Computed values

The (110) surface of Mg2ZnN2 (space group I4/mmm) (8.8 Å film) was studied in HSE06, where its calculated smallest direct gap equals 2.078 eV.
Within HSE06, the (11-20) LiNaTe2Zn surface (space group P3m1) (6.6 Å thick film) is found to have a calculated smallest direct gap of 2.696 eV.
PbAl2TiO6 (space group C2/c) was studied in HSE06, where its calculated smallest direct gap equals 4.913 eV.
Within HSE06, the (100) surface of Ag2S (space group P212121) (8.8 Å film) is found to have a calculated smallest direct gap of 2.373 eV. Experiment gives bulk Ag2S (monoclinic, P21/c) a band gap of 1.0 eV.
the (0 1 0) IrO4Sc surface (space group P21/c) (7.6 Å thick film) was studied in HISS+SOC (remark: doubtful), where its calculated smallest direct gap equals 1.347 eV.
Within r2SCAN, BaCaPb (space group P4/nmm) is found to have a calculated smallest direct gap of 0.458 eV.
the (11-20) CuScSe2 surface (space group P3m1) (15.5 Å thick film) was studied in r2SCAN+SOC, where its calculated smallest direct gap equals 1.240 eV.
Within sX-LDA, Bi2O6Zn (space group P-31m) is found to have a calculated smallest direct gap of 1.424 eV. Measurements on Bi2O6Zn (P42/mnm) find an optical gap of 1.7 eV (diffuse reflectance).